Computed values

an adlayer of atomic Cl on Si/Ti-terminated C54-TiSi2(131) (axes a < b < c) (1.11 nm² cell) was studied in rev-vdW-DF2 (remark: not checked against measurements), where its integral formation energy per adsorbate at 0.9 nm⁻², referred to gaseous Cl2 equals -2.87 eV, its integral formation energy per adsorbate at 3.6 nm⁻², referred to gaseous Cl2 equals -2.66 eV, its integral formation energy per adsorbate at 5.4 nm⁻², referred to gaseous Cl2 equals -2.49 eV, its integral formation energy per adsorbate at 9.0 nm⁻², referred to gaseous Cl2 equals -2.06 eV and its integral formation energy per adsorbate at 10.0 nm⁻², referred to gaseous Cl2 equals -1.95 eV.
an adlayer of atomic O on Sc/Si-terminated ScSi(010) (axes c < a < b) (1.16 nm² cell) was studied in r2SCAN+rVV10//rev-vdW-DF2 (remark: not checked against measurements; the surface itself rearranges; the program warned about an electronic state), where its integral formation energy per adsorbate at 14.6 nm⁻², referred to gaseous O2 equals -4.42 eV.
N overlayer of adatoms on Si-terminated CoSi2(111) (periodic surface cell of 1.12 square nanometres) was studied in r2SCAN+rVV10//rev-vdW-DF2 (remark: not checked against measurements; may be too high, as it was run without spin), where its integral formation energy per adsorbate at 0.9 nm⁻², referred to gaseous N2 equals 0.27 eV.
CN* on Mo(321) (periodic surface cell of 1.11 square nanometres) was studied in RPBE//rev-vdW-DF2, where its average formation energy per adsorbate at a coverage of 9.9 nm⁻², relative to gas-phase CH4, NH3 and H2 equals 1.81 eV and its average formation energy per adsorbate at a coverage of 10.8 nm⁻², relative to gas-phase CH4, NH3 and H2 equals 1.95 eV.
an adlayer of tmm on Ru(10-15) (1.35 nm² cell, tmm: trimethylenemethane) was studied in r2SCAN+rVV10//rev-vdW-DF2 (remark: a forced packing, past saturation; may be too high, as it was run without spin), where its adlayer formation energy per adsorbate at 4.4/nm², with gaseous CH4 and H2 as reference states equals 3.31 eV.
Within r2SCAN+rVV10//rev-vdW-DF2, (CH3)3CN on Si-terminated t-MoSi2(112) (periodic surface cell of 1.65 square nanometres) (remark: not checked against measurements) is found to have an average formation energy per adsorbate at a coverage of 0.6 nm⁻², relative to gas-phase CH4, NH3 and H2 of 2.05 eV, an average formation energy per adsorbate at a coverage of 1.2 nm⁻², relative to gas-phase CH4, NH3 and H2 of 2.08 eV, an average formation energy per adsorbate at a coverage of 1.8 nm⁻², relative to gas-phase CH4, NH3 and H2 of 2.12 eV, an average formation energy per adsorbate at a coverage of 2.4 nm⁻², relative to gas-phase CH4, NH3 and H2 of 2.14 eV, an average formation energy per adsorbate at a coverage of 3.0 nm⁻², relative to gas-phase CH4, NH3 and H2 of 2.36 eV and an average formation energy per adsorbate at a coverage of 3.6 nm⁻², relative to gas-phase CH4, NH3 and H2 of 2.57 eV.
Within RPBE//rev-vdW-DF2, a layer of OH adsorbed on the nickel/silicon-terminated (010) face of NiSi (indexed with b < a < c) (periodic surface cell of 1.16 square nanometres) (remark: not checked against measurements) is found to have an adlayer formation energy per adsorbate at 0.9/nm², with gaseous H2O and H2 as reference states of -0.85 eV and an adlayer formation energy per adsorbate at 6.9/nm², with gaseous H2O and H2 as reference states of -0.98 eV.
CH3O-covered Si-terminated Mo3Si(110) (periodic surface cell of 1.35 square nanometres) was studied in rev-vdW-DF2 (remark: not checked against measurements; the surface itself rearranges; at best metastable in rev-vdW-DF2; may be far too high, as forms that rebuild the surface were set aside), where its average formation energy per adsorbate at a coverage of 13.3 nm⁻², relative to gas-phase CH4, H2O and H2 equals 1.05 eV and its average formation energy per adsorbate at a coverage of 14.0 nm⁻², relative to gas-phase CH4, H2O and H2 equals 1.28 eV.
Within optB88-vdW//rev-vdW-DF2, an adlayer of CH3C on Rh(211) (1.07 nm² cell) (remark: the surface itself rearranges; a forced packing, past saturation) is found to have an adlayer formation energy per adsorbate at 13.1/nm², with gaseous CH4 and H2 as reference states of 2.68 eV.
Within optB88-vdW//rev-vdW-DF2, atomic C adlayer on Ni(111) (periodic surface cell of 0.85 square nanometres) (remark: not checked against measurements; the surface itself rearranges; at best metastable in rev-vdW-DF2; may be far too high, as forms that rebuild the surface were set aside) is found to have an adlayer formation energy per adsorbate at 11.8/nm², with gaseous CH4 and H2 as reference states of 1.75 eV.